Computed values

Formula; System; Method; Remark; Result
3-atom Au cluster on TiN(111) capped by 1 ML NH occupying the N sites of the following layer; lowest-energy structure found, unreacted with the surface; DFT-PBEsol; "the same calculation in r2SCAN+rVV10 missed its lab check; an idealized termination"; "average adatom–adatom binding energy per atom of the cluster, isolated-adatom reference (positive = attractive) 0.52 eV; binding energy of one atom to the rest of the adsorbed cluster, relative to an isolated adatom (positive if bound) 0.89 eV; per-atom energy with the bulk metal as zero 1.49 eV; average binding energy per atom of the supported cluster, free-atom reference (positive = bound) 2.24 eV"
5-atom Pt cluster on the W(110) surface; lowest-energy structure found, unreacted with the surface; r²SCAN+rVV10; this method missed its lab check; "average adatom–adatom binding energy per atom of the cluster, isolated-adatom reference (positive = attractive) 0.18 eV; binding energy of one atom to the rest of the adsorbed cluster, relative to an isolated adatom (positive if bound) 0.30 eV; per-atom energy with the bulk metal as zero -0.95 eV; average binding energy per atom of the supported cluster, free-atom reference (positive = bound) 7.06 eV; reaction energy for dissociation into adsorbed fragments of 3 and 2 atoms 0.49 eV"
a 2-atom Ir cluster on bare α-Al2O3(0001); lowest form found, unreacted with the surface; rev-vdW-DF2; "the same calculation in r2SCAN+rVV10 missed its lab check; the flat form isn't level"; "average adatom–adatom binding energy per atom of the cluster, isolated-adatom reference (positive = attractive) 1.63 eV; binding energy of one atom to the rest of the adsorbed cluster, relative to an isolated adatom (positive if bound) 3.26 eV; per-atom energy with the bulk metal as zero 3.73 eV; average binding energy per atom of the supported cluster, free-atom reference (positive = bound) 3.97 eV"
a 5-atom Rh cluster on bare GaN(10-10); lowest form found, unreacted with the surface; rev-vdW-DF2; "the same calculation in r2SCAN+rVV10 missed its lab check; a larger cell may hold a lower, longer shape"; "average adatom–adatom binding energy per atom of the cluster, isolated-adatom reference (positive = attractive) 1.13 eV; binding energy of one atom to the rest of the adsorbed cluster, relative to an isolated adatom (positive if bound) 1.68 eV; per-atom energy with the bulk metal as zero 1.56 eV; average binding energy per atom of the supported cluster, free-atom reference (positive = bound) 4.56 eV; reaction energy for dissociation into adsorbed fragments of 3 and 2 atoms 1.26 eV"